First-principles data

Cd1 Sn1 Te4 Zn2 (space group I-4, tetragonal) by PBE0 -> calculated band gap 1.49 eV